Within optB88-vdW//rev-vdW-DF2, atomic Cl adsorbed on Al-terminated θ-CuAl2(001) precovered with 13.7 O per nm² (1.46 nm² cell) (remark: the same calculation in rev-vdW-DF2 missed its lab check on clean surfaces; the surface itself rearranges; the layer rearranges into a lower form than its reference; the layer has a lower arrangement that the search missed; may include a further rebuilding of the surface) is found to have an adsorption energy (negative values indicate binding) of -4.63 eV and a change in adsorption energy relative to the clean surface (positive = weaker binding) of -0.69 eV.
Within r2SCAN+rVV10, an orthorhombic (Pca2_1) ZrO₂(111) ferroelectric capacitor with W-terminated WN(0001) electrodes at zero bias (t_FE = 6 cation layers, WN (NiAs type) strained to the FE, abrupt interfaces, single domain, P referenced to Fm-3m fluorite) (remark: this method missed its lab check; includes any change in the interface's bonding) is found to have a change in the interfacial barrier E_C − E_F on ferroelectric switching (P away from minus toward the electrode) of -0.61 eV, a Δφ_Bn on switching P from pointing toward the electrode to pointing away from it, scaled to the thick-film limit of -0.46 eV and an effective screening length λ_eff of -0.064 Å.
lattice diffusion of Ge in fcc Al was studied in RPBE (remark: the same calculation in r2SCAN missed its lab check), where its relative energy of substitutional Ge, referenced to the most stable Ge state there equals 0.00 eV and its energy of the Ge–vacancy pair on the Al lattice sites above the Ge ground-state configuration there equals 0.53 eV.
gaseous Ru(PF3)4 was studied in ωB97M-V//PBE0-D3(BJ), where its ground-state spin multiplicity, M = 2S + 1 equals 1.
Within HSE06-D3//r2SCAN+rVV10, TiCl4 adsorbed on GaN(10-10), with one OH on each top Ga and one H on each top N (coverage 1.01 per nm², intact) (remark: not checked against measurements) is found to have an E_ads (negative for stable adsorption) of -1.92 eV.
Within HSE06, the C–vacancy complex (C_O–V_O) in bixbyite In₂O₃ in No. 206 (charge +1, spin 1/2, about C1 symmetry, nucleus: O with 4 In at 2.16 to 2.21 Å, 2.93 Å from the atom with the most spin) (remark: this charge is never the stable one) is found to have a ¹⁷O principal hyperfine coupling constant (smallest in magnitude) of -17.3 MHz, a principal component of A(¹⁷O) with the second-largest magnitude of -17.6 MHz, an oxygen-17 hyperfine interaction tensor eigenvalue farthest from zero of -38.8 MHz and a core-polarization contribution to the ¹⁷O isotropic hyperfine coupling constant of 5.69 MHz.
B-doped wurtzite AlN with B on 12.5% of cation sites (σ = 0, single SQS configuration, Al₄₂B₆N₄₈) was studied in r2SCAN+rVV10, where its average Born effective charge of Al perpendicular to the c axis equals 2.53 e, its mean Z*_∥(Al), parallel to c equals 2.70 e, its average Born effective charge of B perpendicular to the c axis equals 2.32 e, its mean Z*_∥(B), parallel to c equals 2.33 e, its average Born effective charge of N perpendicular to the c axis equals -2.51 e and its mean Z*_∥(N), parallel to c equals -2.66 e.
The band of the C-H stretch of CH3 bonded to N (the lower in wavenumber of 2 such; one mode per cell) at the reacting site after the step N-H* + Hf(NEtMe)4 → N-Hf(NEtMe)3* + HNEtMe on α-cristobalite SiO2(101) with 4.9 NH2 per nm² (1.6 nm² cell) was studied in PBEsol (remark: not checked against measurements; one of several forms of this termination; the product may have lower forms), where its IR intensity per cell with the field normal to the surface equals 59 km/mol.
Within harmonic transition-state theory on r2SCAN+rVV10//rev-vdW-DF2, the surface step C₂H₅* + O* → C₂H₄* + OH* on the (0001) face of ruthenium (remark: the same calculation in rev-vdW-DF2 missed its lab check on barriers) is found to have a common logarithm of the rate constant of the forward reaction in s⁻¹ per site, at 200 °C and unit coverages of 0.1, a common logarithm of the rate constant of the forward reaction in s⁻¹ per site, at 300 °C and unit coverages of 2.3, a common logarithm of the rate constant of the forward reaction in s⁻¹ per site, at 400 °C and unit coverages of 3.8 and a log10 of the backward rate constant in site⁻¹ s⁻¹ at 300 °C and unit coverages of 4.3.
Si on N's site in wurtzite AlN in P63mc (charge 0, spin 1/2, about C1 symmetry, nucleus: Al with 3 N at 1.86 to 1.89 Å and 1 Si at 2.27 Å, 2.27 Å from the atom with the most spin) was studied in DD-PBE0 on HSE06 geometries, where its quadrupole coupling constant C_Q(²⁷Al) equals 6.10 MHz and its N↑ − N↓ in the atom's Voronoi cell equals 0.121 electrons.
the gas-phase dissociative ionization e⁻ + ZnCl2(PMe3) → ZnCl2⁺ + PMe3 + 2 e⁻ was studied in ωB97M-V//ωB97X-D3(BJ) (remark: not checked against measurements), where its thermochemical threshold E_th(0 K) equals 12.74 eV.
Within r2SCAN+rVV10, W_4/α-Al₂O₃(0001) (fluorinated surface, 15.3 bridging F nm⁻²) (most stable structure that is 3D or stands on the surface) is found to have a smallest W-W separation within the cluster of 2.31 Å, a d_min(F_surf) of 2.49 Å, a cluster net charge from Bader analysis of 0.10 e, a net Hirshfeld spin moment of the cluster of 0.0 μB and a cluster–support adhesion energy, E_adh (gas-phase cluster fixed in the adsorbed geometry as reference, positive for binding) of 0.64 eV.
Within HSE06 (relaxed in HSE06) + transition-state theory with r2SCAN prefactors, molecular H₂ trapped interstitially in an amorphous In/Ga/Zn oxide, In:Ga:Zn = 4:1:1 (mean of void-adjacent sites) (remark: a learned potential made the glass; not checked against measurements) is found to have a log10 rate of the lowest-barrier H₂ diffusion hop, in s⁻¹, charge state 0, T = 100 °C of -1.0, a log10 rate of the lowest-barrier H₂ diffusion hop, in s⁻¹, charge state 0, T = 250 °C of 2.8 and a log10 rate of the lowest-barrier H₂ diffusion hop, in s⁻¹, charge state 0, T = 400 °C of 4.9.
Within r2SCAN with semicore states, a Ga atom (bonded to 4 O at 1.83 to 1.89 Å) (the lower in coupling of 2 such) in non-crystalline In–Ga–Zn oxide with [In]:[Ga]:[Zn] = 1:1:2 (pristine, quenched model 4) (remark: such values missed their lab check; a learned potential made the glass) is found to have a nuclear quadrupole coupling constant C_Q of ⁷¹Ga of -14.3 MHz.
Within PBEsol, wurtzite AlN with Y on 8.33% of the cation sites, with the dopants confined to every second basal plane (stress-free, Al44Y4N48 cell, uniform polarization reversal through the layered hexagonal structure) (remark: the same calculation in r2SCAN+rVV10 missed its lab check; real films switch at far lower fields) is found to have an ideal coercive field from the steepest point of the switching energy profile, forward of 26.8 MV/cm and a theoretical intrinsic coercivity from the steepest slope of the polarization-reversal path, backward of 26.9 MV/cm.
Within CCSD(T)//ωB97X-D3(BJ), the gas-phase ion-pair formation e⁻ + TeH(OSiMe3) → TeH⁻ + OSiMe3⁺ (rearranged) + e⁻ (remark: not checked against measurements) is found to have a thermochemical threshold E_th(0 K) of 6.73 eV.
Within r2SCAN, an O atom (neighbours Zn at 1.87 Å (which has 3 O), Zn at 2.01 Å (4 O), In at 2.16 Å (5 O), In at 2.34 Å (6 O); 3.56 Å from the defect) at an O vacancy (charge +1; the missing O was bonded to 2 In, 1 Ga and 1 Zn; nearest metals Ga at 1.8 Å, Zn at 2.0 Å, In at 2.5 Å, In at 3.0 Å and Ga at 3.5 Å) in non-crystalline In–Ga–Zn oxide with [In]:[Ga]:[Zn] = 5:1:3 (remark: a learned potential made the glass; this form is never the stable one in HSE06) is found to have an atomic s spin population ρ_s in the PAW sphere of 0.003 electrons and an atomic p spin population (PAW sphere) of 0.062 electrons.
the gas-phase reaction Al(CH3CH(CH2)CH3)2I → AlH(CH3CH(CH2)CH3)I + CH3C(CH2)CH3 was studied in transition-state theory on CCSD(T)//PBE0-D3(BJ) with Lindemann falloff (remark: the same calculation in ωB97M-V missed its lab check on main-group rates), where its log10 k (s⁻¹) at 300 °C in 100 Pa N₂ equals 2.4.
Within r2SCAN, an extra Bi atom in organosilicate glass (SiCOH) with two methyl groups to three Si (Fermi level at mid-gap) (remark: not checked against measurements; the glass is a bond-switching model) is found to have a preferred charge state of 0.00 e.
Within r2SCAN+rVV10, bis(ethylcyclopentadienyl)ruthenium adsorbed on a full inhibitor layer of methanethiol (bound by MeSH → CH3S* + ½ H2; 6.1 per nm²) on bare Cu(111) surface (cell footprint 1.48 nm²) (remark: not checked against measurements) is found to have a molecular E_ads, negative for exothermic adsorption of -0.75 eV.
Within PBEsol, Zn-substituted rutile TiO₂ (8-f.u. supercell, 2 Zn_Ti, 2 oxygen vacancies) (space group P1, lowest-energy configuration sampled, fully relaxed at zero pressure, a ≤ b in the parent rutile frame) (remark: not checked against measurements; the rutile cell is probably only metastable; the cell is polar, so this may be a frozen ferroelectric's response; undoped rutile TiO2 comes out much too soft; includes local shifts around the defects) is found to have a formal-charge ionic polarization of 20.2 μC cm⁻².
Within rev-vdW-DF2, the surface reaction of acac ligands with adsorbed CH₃CH₂OH to adsorbed Hacac and CH₃CH₂O on Ir(111) (Hacac: acetylacetone (enol), acac: acetylacetonate) (remark: not checked against measurements) is found to have a reaction energy relative to isolated adsorbed species, without coadsorbate interactions of 0.21 eV.
the B + Ar system (two neutral atoms in free space) (lowest electronic state found, relative to the separated-atom limit) was studied in scalar-relativistic LDA (remark: not checked against measurements), where its potential energy of interaction with the atoms 1.3 Å apart equals 6.786 eV, its potential energy of interaction with the atoms 1.4 Å apart equals 4.425 eV, its potential energy of interaction with the atoms 1.5 Å apart equals 2.946 eV, its potential energy of interaction with the atoms 1.6 Å apart equals 1.990 eV, its potential energy of interaction with the atoms 1.8 Å apart equals 0.902 eV and its potential energy of interaction with the atoms 2 Å apart equals 0.354 eV.
A Zn atom (neighbours O at 1.93, 1.97 and 1.98 Å; nearest metal Ga at 2.93 Å; 1.94 Å from the defect) at an O vacancy (charge +1; the missing O was bonded to 1 In and 2 Zn; nearest metals Zn at 1.9 Å, Zn at 2.0 Å, In at 2.7 Å, Ga at 3.6 Å and Zn at 3.6 Å) in amorphous phase of InGaZnO₄ (270 K/ps quench) was studied in HSE06 on r2SCAN geometries (remark: not checked against measurements; a learned potential made the glass; the isotropic part lacks core polarization; this form is never the stable one in HSE06), where its contact hyperfine coupling to the Zn-67 nucleus equals 257 MHz, its smallest-magnitude ⁶⁷Zn A-tensor principal component equals 248 MHz, its ⁶⁷Zn hyperfine tensor eigenvalue of second-largest magnitude equals 249 MHz and its largest-magnitude principal component of the zinc-67 hyperfine interaction equals 273 MHz.